First-principles data

At the DFT-r2SCAN level, an O atom (neighbours Zn at 1.90 Å (which has 4 O), In at 2.07 Å (4 O), In at 2.15 Å (5 O); 2.91 Å from the defect) at an O vacancy holding two H (charge 0; as two H on metals; the missing O was bonded to 2 In and 1 Ga; nearest metals Ga at 1.9 Å, In at 2.3 Å, In at 2.3 Å, In at 3.5 Å and Zn at 4.0 Å) in InGaZnO4 in a low-density amorphous state at 4.75 g/cm³ (remark: such values missed their lab check; a learned potential made the glass) shows a ¹⁷O quadrupolar coupling constant C_Q of 4.83 MHz and a quadrupolar asymmetry of 0.80.
According to DD-PBE0 on HSE06 geometries, Al on Si's site next to interstitial Cu in α-quartz SiO2 (P3221) (charge +1, spin 1/2, about C1 symmetry, nucleus: O with 2 Si at 1.68 Å and 1 Cu at 1.92 Å, 1.92 Å from the atom with the most spin) has a Fermi contact hyperfine coupling a_iso of ¹⁷O of -24.8 MHz, a uniaxial hyperfine constant b of the oxygen-17 nucleus (A∥ = a + 2b) of -5.78 MHz, a quadrupolar coupling constant χ of oxygen-17 of 5.14 MHz and a site spin magnetisation (Voronoi-cell integration) of 0.026 electrons.
According to CCSD(T)//ωB97X-D3(BJ), the gas-phase dissociation GeH2(py) → GeH2 + pyridine (py: pyridine) (remark: not checked against measurements) has a ΔE_diss(0 K) of 1.07 eV.
At the r²SCAN-D4/SMD//B3LYP-D4 level, acid hydrolysis of the Si–N bond of Si(OH)2-NH in the Si(OH)2NH(SiH2NH) ring (silicon nitride cluster model) with H3O⁺ in aqueous solution (microsolvated by 3 extra waters, 1 mol/L etchant, associative route) (remark: this method missed its lab check; ωB97M-V's Si-N barriers are far below those from measured etch rates) shows a Gibbs free energy barrier at 25 °C (largest rise from the reactants or any preceding minimum) of 11.2 kJ mol⁻¹ and a log10 of the pseudo-first-order Eyring rate constant per bond in s⁻¹ at 25 °C and 1 mol/L etchant of 10.8.
At the rev-vdW-DF2 level, the band of the rock of CH3 bonded to Si (the 3rd highest in wavenumber of 3 such; one mode per cell) at the reacting site after the step O-H* + SiMe3Cl → O-SiMe3* + HCl on hydroxylated α-Al2O3(0001), with 15.3 bridging OH per nm² (1.4 nm² cell) (remark: such values missed their lab check in r2SCAN+rVV10; the product may have lower forms) shows a wave number (harmonic) of 658 1/cm.
At the r²SCAN+rVV10 level, CoCp(CO)2 adsorbed on Ir(111), with a quarter layer of O in fcc hollows (2×2) (0.98 intact molecules per nm²) (remark: partly dissociated, with a bond stretched by over 18%; at best metastable, as a reacted form is lower in r2SCAN+rVV10; a bond of the surface opens) shows a distortion energy of the surface on adsorption of 2.25 eV, an adsorbate preparation energy of 3.95 eV, an adsorbate-surface interaction energy relative to the deformed fragments of -8.58 eV and a nonlocal dispersion contribution to the adsorption energy of -0.95 eV.
According to HSE06 (partly with r²SCAN force constants) + T-matrix and Boltzmann transport, a vacant Al lattice site in aluminum nitride AlN (charge state -3, free-carrier scattering neglected, defect concentration 1 × 10²⁰ cm⁻³, directionally averaged) (remark: the same calculation in r2SCAN missed its lab check on dopants that give free carriers; the defect's scattering is probably a little low; a lower structure may have been missed; this charge state may not be the stable one) has a phonon thermal conductivity at 200 K of 196 W/(m·K), a phonon thermal conductivity at 400 K of 108 W/(m·K) and a phonon thermal conductivity at 600 K of 77.7 W/(m·K).
At the r²SCAN-D4//ωB97X-D3(BJ) level, the gas-phase dissociative ionization e⁻ + AlH2(SMe) → AlH2 + SMe⁺ + 2 e⁻ (remark: not checked against measurements) shows a thermochemical threshold Eth(0 K) of 12.81 eV.
According to r²SCAN ΔSCF on r²SCAN+rVV10 geometries, an N atom (bonded to H and 2 Si) of intact adsorbed SiMe3(NHSiMe3) on (2×2)-O/Ru(0001) (0.25 ML, hcp hollow) (adsorption density 0.99 nm⁻²) (remark: not checked against measurements) has a core-level N 1s binding-energy shift (relative to N bonded to H and 2 Si in gaseous SiMe3(NHSiMe3), after adding the adsorbate-free surface's work function) of -0.39 eV, an initial-state part of the N 1s shift (relative to N bonded to H and 2 Si in gaseous SiMe3(NHSiMe3), after adding the adsorbate-free surface's work function) of 1.20 eV and a final-state (screening) part of the N 1s shift (relative to N bonded to H and 2 Si in gaseous SiMe3(NHSiMe3), after adding the adsorbate-free surface's work function) of -1.59 eV.
According to ωB97X-D3(BJ), the bimolecular gas-phase insertion step SiF2 + MoO2Cl2 → MoO2(SiClF2)Cl (remark: a species has a lower, rearranged form) has a Hirshfeld partial charge on Mo in the reaction product of 0.79 e and a Hirshfeld partial charge on Si in the reaction product of 0.37 e.
According to ωB97M-V//ωB97X-D3(BJ), the dissociation of NbFCl⁻ into NbCl⁻ and F in the gas phase (remark: not checked against measurements; a ground state's spin is unsure) has a dissociation energy at 0 K of 6.68 eV.
At the r²SCAN+rVV10 level, a free-standing (101) film of 8 cation layers cut from polar orthorhombic (Pca21) HfO2 (polar axis c, with 1 HCl taken up on each face per 36 Å² cell) (remark: not checked against measurements; it may have no barrier to the lower form; only metastable) shows a cation Bader charge averaged over cation layer 7 (layer 1 at the positive polar face) of 2.65 e and a cation Bader charge averaged over cation layer 8 (layer 1 at the positive polar face) of 2.61 e.
According to PBEsol on rescaled r²SCAN geometries, a free-standing 0.8 nm thick (0001) film of MoP (P-6m2) (5 atomic layers, both faces Mo-terminated, with 5.5 F atoms/nm² adsorbed in an ordered layer on the top face, 300 K, current along [1-100]) (remark: not checked against measurements) has a G_ball/W of 7.46 G₀/nm, an area-normalized ballistic conductance of 0.732 ×10¹⁵ S/m², a per-area ballistic conductance ratio (G/A)/(G/A)_bulk of 1.18 and a bulk-normalized conductivity (CRTA, same τ as bulk) of 0.513.
At the DFT-r2SCAN level, an H atom (of a hydroxyl; nearest O at 0.971 and 2.39 Å; its O has Zn at 2.06 Å (which has 5 O), In at 2.12 Å (6 O)) at interstitial H (charge -1; as a hydroxyl; nearest metals In at 2.4 Å, Zn at 2.5 Å, In at 2.6 Å, Zn at 2.6 Å and Ga at 3.5 Å) in amorphous multicomponent oxide with In, Ga and Zn cations in a mole ratio of 1:1:4 (remark: such values missed their lab check, which had only other elements; a learned potential made the glass; it may ionize in a larger cell; metals trap two of the electrons, and in HSE06 such forms are almost never as stable as charge +1) shows a ²H QCC (C_Q) of 0.283 MHz and a quadrupolar asymmetry of 0.03.
According to DFT-r2SCAN, a Na_Mo center in molybdenum silicide MoSi2 (I4/mmm) (rich limits from the elemental reference phases or the onset of spontaneous vacancy formation, neglecting secondary compound phases) (remark: not checked against measurements; may not be converged with the cell's size) has a Na impurity formation energy in the Mo-rich limit, referenced to bulk Na of 4.95 eV and a Na impurity formation energy in the Si-rich limit, referenced to bulk Na of 3.54 eV.
At the RPBE level, the Mo monomer on W(110) with a quarter of the first-layer atoms replaced by Zn (remark: not checked against measurements; the added element's arrangement is assumed) shows an activation energy for adatom hopping along the easiest direction of 1.689 eV.
According to ωB97X-D3(BJ), gaseous FeI(CO)3 (name: tricarbonyliodoiron) (remark: a ground state's spin is unsure) has a maximum C–Fe–I valence angle of 180 °.
At the detailed balance with unit sticking on optB88-vdW//rev-vdW-DF2 level, Al(CH3CH(CH2)CH3)2(Me-amd) adsorbed on Al/Ir-terminated IrAl(110) (Me-amd: N,N'-dimethylacetamidinate) (remark: the same calculation in rev-vdW-DF2 missed its lab check on binding energies) shows a log10 k_des (s⁻¹) at 200 °C of -3.3, a log10 k_des (s⁻¹) at 300 °C of 1.1 and a log10 k_des (s⁻¹) at 400 °C of 4.1.
According to scalar-relativistic r²SCAN, an isolated neutral Co–Ta atom pair (lowest state found, impact parameter b = 0, vs. Ecm) (remark: not checked against measurements) has a distance of closest approach at 300 eV of 0.840 angstrom, a distance of closest approach at 1000 eV of 0.639 angstrom and a distance of closest approach at 3000 eV of 0.4647 angstrom.
According to a collision-limit estimate on ωB97M(2)//PBE0-D3(BJ) with Lindemann falloff, the gas-phase reaction Pt(CH2CHCH2)2 → Pt(CH2CHCH2) + CH2CHCH2 (remark: not checked against measurements) has a common logarithm of an upper bound to k in s⁻¹ at 300 °C, N2 bath gas at 100 Pa of -17.1.
At the r²SCAN+rVV10 level, Au_4 cluster on 1L-WSe2 (not reacted with the substrate) (remark: this method missed its lab check) shows an energy of the heaped or upright form less the flat-lying form of -0.88 eV.
According to r²SCAN+rVV10, GaMe3 adsorbed on TiN(111), with a full layer of NH in the places of the next N (1.08 intact molecules per nm²) (remark: an idealized termination) has a q_ads (Bader, net) of -0.01 e and a ΔΦ of 0.21 eV.
At the B2GP-PLYP-D3(BJ)//ωB97X-D3(BJ) level, the gas-phase dissociative ionization e⁻ + PtMe3(OH) → PtMe2(OH) + CH3⁺ + 2 e⁻ (remark: not checked against measurements) shows a thermochemical threshold Eth(0 K) of 11.97 eV.
According to transition-state theory on optB88-vdW//r²SCAN+rVV10, the reaction HfCl4 → HfCl3* + Cl* at a full inhibitor layer of butanethiol (bound by BuSH + OH* → C4H9S* + H2O; 5.7 per nm²) on wurtzite CoO(0001) with 5.7 bridging OH per nm² (a model of native cobalt oxide) (10 Pa gas pressure, 1.40 nm² cell) (remark: not checked against measurements; a structure isn't fully relaxed; from a constrained structure, not a true saddle; this method nearly closes the oxide's gap; with estimated vibrations) has a log k (base 10, k in s⁻¹) for the surface reaction from the adsorbed state at 250 °C of -20.7.